Relaxed structures from a DFT study of the (22-43)[1-100] symmetric tilt grain boundary in hcp Zr

They can include metastable forms and reference structures, such as a clean host or a free molecule. Learned potentials proposed many of the starting structures, and made any amorphous part.

One form of the boundary (Zr72), relaxed in r2SCAN:
72
Lattice="5.6207 0 0 2.8103 11.3995 0 0 0 26.5604" pbc="T T T"
Zr 5.169 6.83 0.304
Zr 6.095 9.807 0.61
Zr 2.336 1.593 1.147
Zr 3.262 4.569 1.453
Zr 2.362 7.515 1.795
Zr 3.309 10.51 2.008
Zr 5.166 2.321 2.635
Zr 6.075 5.255 3
Zr 5.145 8.212 3.25
Zr 6.156 11.21 3.434
Zr 2.406 2.988 4.036
Zr 3.317 5.863 4.558
Zr 2.372 8.846 4.654
Zr 0.535 0.469 4.804
Zr 5.495 3.749 5.805
Zr 6.155 6.675 5.945
Zr 3.589 1.324 6.13
Zr 5.135 9.674 6.058
Zr 0.879 1.458 7.519
Zr 2.616 4.32 7.519
Zr 3.309 7.331 7.519
Zr 7.94 10.213 7.519
Zr 3.589 1.324 8.907
Zr 5.135 9.674 8.979
Zr 6.155 6.675 9.093
Zr 5.495 3.749 9.232
Zr 0.535 0.469 10.233
Zr 2.372 8.846 10.383
Zr 3.317 5.863 10.479
Zr 2.406 2.988 11.001
Zr 6.156 11.21 11.604
Zr 5.145 8.212 11.787
Zr 6.075 5.255 12.037
Zr 5.166 2.321 12.402
Zr 3.309 10.51 13.029
Zr 2.362 7.515 13.242
Zr 3.262 4.569 13.585
Zr 2.336 1.593 13.89
Zr 6.095 9.807 14.427
Zr 5.169 6.83 14.733
Zr 6.069 3.885 15.076
Zr 5.122 0.89 15.289
Zr 3.265 9.079 15.916
Zr 2.356 6.145 16.28
Zr 3.286 3.188 16.531
Zr 2.275 0.19 16.714
Zr 6.025 8.412 17.316
Zr 5.114 5.536 17.839
Zr 6.059 2.554 17.934
Zr 7.896 10.931 18.084
Zr 2.936 7.65 19.085
Zr 2.276 4.725 19.225
Zr 3.296 1.726 19.338
Zr 4.842 10.076 19.41
Zr 0.491 1.187 20.799
Zr 5.122 4.069 20.799
Zr 5.815 7.08 20.799
Zr 7.552 9.942 20.799
Zr 4.842 10.076 22.188
Zr 3.296 1.726 22.259
Zr 2.276 4.725 22.373
Zr 2.936 7.65 22.512
Zr 7.896 10.931 23.514
Zr 6.059 2.554 23.664
Zr 5.114 5.536 23.759
Zr 6.025 8.412 24.281
Zr 2.275 0.19 24.884
Zr 3.286 3.188 25.067
Zr 2.356 6.145 25.317
Zr 3.265 9.079 25.682
Zr 5.122 0.89 26.309
Zr 6.069 3.885 26.522

One form of the boundary (Zr72), relaxed in r2SCAN:
72
Lattice="5.6207 0 0 2.8103 11.3995 0 0 0 26.5528" pbc="T T T"
Zr 1.871 3.766 0.32
Zr 6.523 6.933 0.825
Zr 7.452 9.904 1.111
Zr 3.789 1.495 1.424
Zr 4.718 4.466 1.71
Zr 3.75 7.633 2.215
Zr 4.661 10.626 2.576
Zr 0.968 2.165 2.959
Zr 1.934 5.155 3.142
Zr 6.544 8.398 3.776
Zr 7.48 11.332 4.159
Zr 3.73 2.871 4.377
Zr 4.818 5.851 4.505
Zr 3.759 8.976 5.074
Zr 1.834 0.396 5.7
Zr 1.025 3.432 5.803
Zr 1.886 6.445 5.901
Zr 7.138 10.032 6.999
Zr 4.601 1.62 7.188
Zr 3.894 4.689 7.219
Zr 5.133 7.551 7.289
Zr 2.323 7.551 8.522
Zr 1.79 1.62 8.623
Zr 6.705 4.689 8.592
Zr 4.327 10.032 8.812
Zr 4.696 6.445 9.91
Zr 3.835 3.432 10.008
Zr 4.644 0.396 10.111
Zr 6.569 8.976 10.738
Zr 2.008 5.851 11.306
Zr 0.92 2.871 11.434
Zr 4.67 11.332 11.653
Zr 3.734 8.398 12.035
Zr 4.744 5.155 12.669
Zr 3.778 2.165 12.853
Zr 7.471 10.626 13.235
Zr 6.56 7.633 13.596
Zr 1.908 4.466 14.102
Zr 0.979 1.495 14.387
Zr 4.642 9.904 14.7
Zr 3.713 6.933 14.986
Zr 4.681 3.766 15.491
Zr 3.77 0.773 15.852
Zr 7.463 9.235 16.235
Zr 6.497 6.244 16.419
Zr 1.887 3.001 17.052
Zr 0.951 0.067 17.435
Zr 4.701 8.528 17.653
Zr 3.613 5.548 17.782
Zr 4.672 2.424 18.35
Zr 6.597 11.004 18.976
Zr 7.406 7.968 19.079
Zr 6.545 4.954 19.177
Zr 1.293 1.367 20.276
Zr 4.537 6.711 20.495
Zr 3.83 9.78 20.465
Zr 3.298 3.849 20.566
Zr 6.108 3.849 21.798
Zr 1.726 6.711 21.869
Zr 6.641 9.78 21.899
Zr 4.104 1.367 22.088
Zr 3.735 4.954 23.187
Zr 4.596 7.968 23.285
Zr 3.787 11.004 23.388
Zr 1.862 2.424 24.014
Zr 6.423 5.548 24.582
Zr 7.511 8.528 24.711
Zr 3.761 0.067 24.929
Zr 4.697 3.001 25.312
Zr 3.687 6.244 25.945
Zr 4.653 9.235 26.129
Zr 0.96 0.773 26.512

One form of the boundary (Zr72), relaxed in r2SCAN:
72
Lattice="5.6207 0 0 2.8103 11.3995 0 0 0 26.5524" pbc="T T T"
Zr 2.373 7.864 0.229
Zr 3.339 10.855 0.413
Zr 5.139 2.699 1.048
Zr 6.075 5.632 1.43
Zr 5.135 8.571 1.648
Zr 3.413 0.151 1.776
Zr 2.354 3.276 2.345
Zr 3.239 6.095 2.971
Zr 2.43 9.131 3.074
Zr 0.481 0.745 3.172
Zr 5.732 4.332 4.27
Zr 6.006 7.319 4.46
Zr 5.3 10.388 4.49
Zr 3.728 1.85 4.561
Zr 0.918 1.85 5.793
Zr 3.196 7.319 5.894
Zr 8.11 10.388 5.863
Zr 2.922 4.332 6.083
Zr 3.291 0.745 7.181
Zr 5.24 9.131 7.28
Zr 6.05 6.095 7.383
Zr 5.164 3.276 8.008
Zr 0.603 0.151 8.577
Zr 2.325 8.571 8.706
Zr 3.265 5.632 8.924
Zr 2.329 2.699 9.306
Zr 6.15 10.855 9.94
Zr 5.183 7.864 10.124
Zr 6.066 4.926 10.506
Zr 5.155 1.933 10.867
Zr 3.313 10.166 11.373
Zr 2.384 7.195 11.658
Zr 3.237 4.204 11.971
Zr 2.308 1.234 12.257
Zr 6.086 9.466 12.763
Zr 5.175 6.473 13.123
Zr 6.058 3.535 13.505
Zr 5.092 0.545 13.689
Zr 3.292 8.701 14.324
Zr 2.356 5.767 14.706
Zr 3.296 2.829 14.924
Zr 5.018 11.248 15.053
Zr 6.077 8.124 15.621
Zr 5.192 5.304 16.247
Zr 6.001 2.268 16.35
Zr 7.95 10.655 16.448
Zr 2.699 7.067 17.546
Zr 2.425 4.08 17.736
Zr 3.131 1.012 17.766
Zr 4.703 9.549 17.837
Zr 0.321 1.012 19.14
Zr 7.513 9.549 19.069
Zr 5.235 4.08 19.17
Zr 5.509 7.067 19.359
Zr 5.14 10.655 20.458
Zr 3.191 2.268 20.556
Zr 2.381 5.304 20.659
Zr 3.267 8.124 21.284
Zr 7.828 11.248 21.853
Zr 6.106 2.829 21.982
Zr 5.166 5.767 22.2
Zr 6.102 8.701 22.582
Zr 2.281 0.545 23.216
Zr 3.247 3.535 23.4
Zr 2.365 6.473 23.783
Zr 3.276 9.466 24.143
Zr 5.118 1.234 24.649
Zr 6.047 4.204 24.935
Zr 5.194 7.195 25.247
Zr 6.123 10.166 25.533
Zr 2.345 1.933 26.039
Zr 3.256 4.926 26.399

One form of the boundary (Zr142), relaxed in r2SCAN:
142
Lattice="11.2413 0 0 2.8103 11.3995 0 0 0 26.2106" pbc="T T T"
Zr 6.006 7.526 0.115
Zr 11.632 7.541 0.134
Zr 5.039 10.553 0.396
Zr 10.674 10.573 0.395
Zr 3.228 2.309 0.956
Zr 8.838 2.337 1.034
Zr 2.297 5.268 1.311
Zr 7.88 5.253 1.338
Zr 8.853 8.221 1.537
Zr 3.215 8.227 1.565
Zr 13.487 11.241 1.802
Zr 7.804 11.224 1.855
Zr 11.663 2.982 2.341
Zr 5.871 2.941 2.575
Zr 5.077 5.882 2.827
Zr 10.683 5.878 2.841
Zr 5.995 8.825 2.961
Zr 11.605 8.904 2.974
Zr 2.355 0.492 3.218
Zr 7.777 0.571 3.233
Zr 2.963 3.727 4.076
Zr 8.541 3.746 4.136
Zr 2.217 6.695 4.231
Zr 7.879 6.711 4.247
Zr 10.415 1.409 4.377
Zr 3.275 9.691 4.37
Zr 8.891 9.739 4.368
Zr 4.65 1.363 5.135
Zr 1.768 1.471 5.811
Zr 5.81 4.388 5.796
Zr 11.448 4.363 5.774
Zr 5.066 7.327 5.802
Zr 10.718 7.384 5.783
Zr 6.085 10.082 5.804
Zr 11.717 10.272 5.778
Zr 7.367 1.545 6.062
Zr 10.391 1.436 7.099
Zr 2.301 6.709 7.315
Zr 7.951 6.83 7.308
Zr 3.344 9.782 7.279
Zr 8.887 9.927 7.276
Zr 3.045 3.732 7.381
Zr 8.535 3.849 7.474
Zr 2.687 0.523 8.316
Zr 8.104 0.426 8.54
Zr 6.068 8.806 8.625
Zr 11.696 8.802 8.595
Zr 5.853 2.719 8.723
Zr 5.156 5.776 8.694
Zr 10.766 5.79 8.728
Zr 11.802 2.894 9.181
Zr 13.618 11.213 9.837
Zr 7.948 11.186 9.858
Zr 3.297 8.175 9.994
Zr 8.96 8.211 10.022
Zr 2.387 5.216 10.206
Zr 7.919 5.242 10.19
Zr 3.373 2.283 10.641
Zr 8.957 2.359 10.593
Zr 5.164 10.528 11.166
Zr 10.832 10.502 11.223
Zr 11.742 7.49 11.436
Zr 6.105 7.496 11.457
Zr 5.273 4.512 11.684
Zr 10.85 4.564 11.728
Zr 0.535 1.577 12.109
Zr 6.202 1.559 12.051
Zr 2.435 9.774 12.6
Zr 8.02 9.8 12.686
Zr 3.338 6.78 12.905
Zr 8.91 6.839 12.938
Zr 2.419 3.858 13.239
Zr 8.045 3.874 13.22
Zr 3.378 0.826 13.5
Zr 9.012 0.846 13.501
Zr 5.214 9.062 14.14
Zr 10.824 9.09 14.061
Zr 6.172 6.147 14.443
Zr 11.754 6.132 14.416
Zr 5.198 3.179 14.643
Zr 10.837 3.173 14.67
Zr 0.564 0.159 14.908
Zr 6.248 0.175 14.96
Zr 2.388 8.418 15.446
Zr 8.18 8.459 15.681
Zr 3.369 5.521 15.946
Zr 8.974 5.517 15.932
Zr 2.447 2.495 16.08
Zr 8.057 2.575 16.066
Zr 6.275 10.829 16.338
Zr 11.697 10.907 16.323
Zr 5.51 7.653 17.241
Zr 11.089 7.673 17.181
Zr 11.835 4.705 17.336
Zr 6.173 4.688 17.353
Zr 5.161 1.66 17.473
Zr 10.777 1.708 17.475
Zr 3.637 9.991 17.482
Zr 9.402 10.036 18.24
Zr 2.335 1.128 18.884
Zr 7.967 1.318 18.909
Zr 3.334 4.016 18.888
Zr 8.985 4.072 18.907
Zr 2.604 7.037 18.879
Zr 8.241 7.011 18.901
Zr 12.284 9.928 18.917
Zr 6.684 9.855 19.168
Zr 3.66 9.964 20.204
Zr 5.164 1.472 20.382
Zr 10.708 1.617 20.384
Zr 6.101 4.569 20.413
Zr 11.751 4.69 20.42
Zr 11.007 7.667 20.486
Zr 5.517 7.551 20.579
Zr 11.364 10.876 21.421
Zr 5.948 10.974 21.645
Zr 2.356 2.597 21.7
Zr 7.983 2.593 21.73
Zr 3.286 5.609 21.833
Zr 8.896 5.623 21.8
Zr 8.199 8.681 21.828
Zr 2.25 8.506 22.286
Zr 0.433 0.187 22.942
Zr 6.104 0.213 22.963
Zr 5.091 3.188 23.128
Zr 10.754 3.224 23.099
Zr 6.133 6.157 23.295
Zr 11.665 6.184 23.312
Zr 5.095 9.041 23.699
Zr 10.678 9.117 23.746
Zr 3.22 0.898 24.329
Zr 8.888 0.872 24.272
Zr 2.31 3.909 24.542
Zr 7.946 3.904 24.562
Zr 3.201 6.836 24.833
Zr 8.778 6.888 24.789
Zr 7.85 9.841 25.156
Zr 13.517 9.823 25.214
Zr 11.617 1.626 25.705
Zr 6.031 1.599 25.791
Zr 5.142 4.561 26.044
Zr 10.714 4.62 26.01

One form of the boundary (Zr74), relaxed in r2SCAN:
74
Lattice="5.6207 0 0 2.8103 11.3995 0 0 0 27.1937" pbc="T T T"
Zr 4.586 11.056 0.442
Zr 2.607 2.867 0.795
Zr 1.779 5.798 1.223
Zr 2.643 8.802 1.445
Zr 4.503 0.532 1.833
Zr 5.499 3.551 2.425
Zr 4.564 6.538 2.558
Zr 5.648 9.475 2.965
Zr 1.7 1.142 3.203
Zr 2.719 4.074 3.809
Zr 1.791 6.96 4.166
Zr 2.811 10.123 4.167
Zr 4.683 1.765 4.845
Zr 5.187 4.944 5.355
Zr 4.613 7.787 5.397
Zr 5.253 11.144 5.685
Zr 1.478 2.935 6.529
Zr 7.317 8.942 6.586
Zr 2.719 6.028 7.359
Zr 5.66 0.421 7.477
Zr 4.173 3.14 7.665
Zr 4.363 9.072 7.877
Zr 5.597 5.726 8.529
Zr 2.829 0.359 8.631
Zr 6.799 8.581 9.379
Zr 0.861 2.653 9.615
Zr 3.174 10.664 10.194
Zr 3.179 4.582 10.327
Zr 3.945 7.512 10.5
Zr 3.961 1.587 11.105
Zr 6.747 6.762 11.694
Zr 5.662 9.922 11.715
Zr 5.621 4.023 12.203
Zr 1.126 1.036 12.492
Zr 2.83 9.317 12.939
Zr 3.76 6.344 13.327
Zr 2.858 3.381 13.445
Zr 3.845 0.344 14.039
Zr 5.824 8.533 14.392
Zr 6.652 5.602 14.82
Zr 5.788 2.598 15.042
Zr 3.928 10.868 15.43
Zr 2.932 7.849 16.022
Zr 3.866 4.862 16.155
Zr 2.783 1.924 16.562
Zr 6.731 10.257 16.8
Zr 5.712 7.325 17.406
Zr 5.62 1.277 17.764
Zr 6.64 4.439 17.763
Zr 3.748 9.634 18.442
Zr 3.818 3.613 18.994
Zr 3.244 6.455 18.952
Zr 3.178 0.255 19.282
Zr 6.953 8.465 20.125
Zr 1.114 2.457 20.183
Zr 5.712 5.371 20.956
Zr 2.771 10.978 21.074
Zr 4.258 8.259 21.261
Zr 4.068 2.327 21.474
Zr 2.834 5.673 22.126
Zr 5.602 11.04 22.228
Zr 1.632 2.819 22.976
Zr 7.57 8.747 23.212
Zr 5.257 0.736 23.791
Zr 5.252 6.817 23.924
Zr 4.486 3.888 24.097
Zr 4.469 9.812 24.702
Zr 2.769 1.478 25.312
Zr 1.684 4.638 25.29
Zr 2.81 7.376 25.8
Zr 7.305 10.364 26.089
Zr 5.601 2.083 26.536
Zr 4.671 5.056 26.924
Zr 5.573 8.018 27.042

One form of the boundary (Zr72), relaxed in r2SCAN:
72
Lattice="5.6207 0 0 2.8103 11.3995 0 0 0 26.4848" pbc="T T T"
Zr 2.861 4.147 0.289
Zr 2.048 7.099 0.654
Zr 2.979 10.064 0.774
Zr 4.729 1.836 1.263
Zr 5.514 4.897 1.737
Zr 4.88 7.777 2.095
Zr 5.751 10.793 2.178
Zr 1.736 2.81 2.914
Zr 2.873 5.774 3.537
Zr 7.763 8.78 3.498
Zr 0.283 0.274 3.555
Zr 4.391 3.122 4.107
Zr 5.079 9.016 4.771
Zr 5.734 5.747 4.933
Zr 2.97 0.46 5.013
Zr 0.887 2.331 5.98
Zr 2.737 10.533 6.283
Zr 3.45 7.496 6.451
Zr 2.939 4.573 6.583
Zr 3.869 1.61 7.499
Zr 5.529 9.991 7.707
Zr 6.449 7.02 7.808
Zr 5.621 4.114 8.233
Zr 0.985 0.937 8.775
Zr 2.711 9.312 9.133
Zr 3.576 6.315 9.319
Zr 2.767 3.377 9.709
Zr 3.716 0.248 10.272
Zr 5.558 8.592 10.536
Zr 6.434 5.635 10.89
Zr 5.579 2.656 11.152
Zr 3.735 10.944 11.667
Zr 2.756 7.904 12.032
Zr 3.653 4.928 12.325
Zr 2.683 1.988 12.65
Zr 6.544 10.253 13.117
Zr 5.57 7.253 13.532
Zr 6.383 4.3 13.897
Zr 5.452 1.335 14.016
Zr 3.702 9.564 14.505
Zr 2.917 6.503 14.98
Zr 3.551 3.622 15.338
Zr 2.68 0.607 15.42
Zr 6.695 8.589 16.157
Zr 0.668 2.62 16.74
Zr 5.558 5.625 16.78
Zr 8.148 11.126 16.798
Zr 4.04 8.277 17.349
Zr 3.352 2.383 18.014
Zr 2.697 5.652 18.175
Zr 5.461 10.939 18.255
Zr 7.544 9.069 19.222
Zr 5.694 0.866 19.526
Zr 4.981 3.904 19.693
Zr 5.492 6.827 19.826
Zr 4.562 9.79 20.741
Zr 2.902 1.409 20.95
Zr 1.982 4.38 21.05
Zr 2.81 7.286 21.475
Zr 7.446 10.462 22.018
Zr 5.72 2.088 22.375
Zr 4.855 5.085 22.561
Zr 5.664 8.022 22.951
Zr 4.714 11.152 23.515
Zr 2.873 2.807 23.778
Zr 1.997 5.764 24.132
Zr 2.852 8.743 24.395
Zr 4.695 0.456 24.909
Zr 5.675 3.496 25.275
Zr 4.778 6.471 25.567
Zr 5.748 9.412 25.892
Zr 1.887 1.146 26.359

The cleaved cell (Zr72, net moment 3 μB), relaxed in r2SCAN:
72
Lattice="5.6207 0 0 2.8103 11.3995 0 0 0 39.5528" pbc="T T F"
Zr 6.7 5.732 7.006
Zr 1.851 2.679 7.235
Zr 3.772 11.043 7.618
Zr 4.608 7.843 7.881
Zr 3.699 4.905 8.229
Zr 4.821 1.937 8.498
Zr 6.493 10.408 8.754
Zr 1.971 7.4 9.304
Zr 6.582 4.359 9.677
Zr 1.974 1.374 9.974
Zr 3.881 9.709 10.287
Zr 4.687 6.646 10.713
Zr 3.852 3.587 11.112
Zr 4.737 0.546 11.365
Zr 6.608 8.97 11.812
Zr 1.926 5.938 12.237
Zr 0.979 2.894 12.617
Zr 4.743 11.312 12.937
Zr 3.789 8.311 13.232
Zr 4.754 5.268 13.658
Zr 3.808 2.224 13.998
Zr 7.556 10.645 14.363
Zr 6.609 7.651 14.716
Zr 1.931 4.566 15.139
Zr 1.02 1.545 15.552
Zr 4.693 9.939 15.866
Zr 3.782 6.948 16.135
Zr 4.71 3.833 16.559
Zr 3.823 0.798 16.974
Zr 7.527 9.258 17.375
Zr 6.557 6.262 17.558
Zr 1.957 3.069 18.145
Zr 1.012 0.103 18.574
Zr 4.769 8.561 18.795
Zr 3.684 5.585 18.922
Zr 4.737 2.475 19.422
Zr 6.661 11.052 20.12
Zr 7.463 8.007 20.227
Zr 6.609 4.98 20.318
Zr 1.318 1.402 21.394
Zr 4.607 6.729 21.637
Zr 3.907 9.807 21.601
Zr 3.384 3.864 21.671
Zr 6.203 3.843 22.939
Zr 1.792 6.712 22.994
Zr 6.712 9.808 23.051
Zr 4.113 1.413 23.231
Zr 3.83 4.936 24.298
Zr 4.617 7.997 24.381
Zr 3.835 11.072 24.524
Zr 1.92 2.504 25.221
Zr 6.491 5.583 25.73
Zr 7.575 8.563 25.845
Zr 3.798 0.11 26.051
Zr 4.77 3.057 26.511
Zr 3.731 6.223 27.029
Zr 4.722 9.235 27.204
Zr 1.018 0.779 27.631
Zr 1.89 3.774 28.15
Zr 6.642 6.905 28.507
Zr 7.445 9.936 28.741
Zr 3.879 1.572 29.15
Zr 4.772 4.636 29.524
Zr 3.764 7.702 29.881
Zr 4.775 10.69 30.198
Zr 0.849 2.263 30.739
Zr 2.021 5.202 30.991
Zr 6.555 8.2 31.334
Zr 7.42 11.138 31.59
Zr 3.759 2.891 31.851
Zr 4.673 5.962 32.245
Zr 3.939 9.068 32.546

The cleaved cell (Zr72, net moment 3.6 μB), relaxed in r2SCAN:
72
Lattice="5.6207 0 0 2.8103 11.3995 0 0 0 39.5528" pbc="T T F"
Zr 6.4 6.125 6.78
Zr 4.354 8.108 7.503
Zr 3.688 5.033 7.857
Zr 4.772 1.926 8.239
Zr 6.73 10.186 8.506
Zr 6.482 4.194 9.117
Zr 2.05 7.312 9.097
Zr 2.086 1.304 9.382
Zr 3.801 9.809 9.931
Zr 4.833 6.713 10.193
Zr 3.76 3.699 10.617
Zr 4.648 0.649 10.961
Zr 6.66 9.027 11.425
Zr 1.838 5.875 11.787
Zr 0.998 2.82 12.046
Zr 4.72 11.265 12.534
Zr 3.791 8.229 12.794
Zr 4.779 5.211 13.262
Zr 3.795 2.209 13.582
Zr 7.582 10.617 13.944
Zr 6.6 7.618 14.279
Zr 1.939 4.543 14.649
Zr 0.998 1.555 15.079
Zr 4.691 9.933 15.415
Zr 3.786 6.939 15.707
Zr 4.681 3.817 16.135
Zr 3.83 0.775 16.527
Zr 7.514 9.221 16.937
Zr 6.561 6.205 17.111
Zr 1.954 3.028 17.701
Zr 1.001 0.077 18.126
Zr 4.776 8.534 18.355
Zr 3.681 5.559 18.492
Zr 4.731 2.449 18.99
Zr 6.658 11.017 19.66
Zr 7.461 7.966 19.77
Zr 6.617 4.935 19.881
Zr 1.329 1.37 20.951
Zr 4.607 6.695 21.205
Zr 3.896 9.771 21.152
Zr 3.376 3.824 21.258
Zr 6.182 3.822 22.497
Zr 1.798 6.688 22.548
Zr 6.713 9.754 22.574
Zr 4.144 1.352 22.779
Zr 3.812 4.939 23.883
Zr 4.651 7.962 23.973
Zr 3.86 11.002 24.066
Zr 1.928 2.427 24.728
Zr 6.503 5.559 25.263
Zr 7.589 8.533 25.403
Zr 3.827 0.062 25.621
Zr 4.775 3.018 26.036
Zr 3.755 6.231 26.655
Zr 4.733 9.212 26.813
Zr 1.015 0.742 27.171
Zr 1.915 3.786 27.569
Zr 6.592 6.894 28.052
Zr 7.534 9.84 28.38
Zr 3.858 1.462 28.62
Zr 4.707 4.491 29.043
Zr 3.871 7.597 29.536
Zr 4.795 10.625 29.82
Zr 0.979 2.203 30.107
Zr 1.992 5.24 30.466
Zr 6.53 8.28 31.033
Zr 7.639 11.192 31.258
Zr 3.725 2.754 31.529
Zr 4.624 5.693 31.879
Zr 3.799 8.918 32.211
Zr 1.857 0.533 32.556
Zr 1.1 3.589 32.773
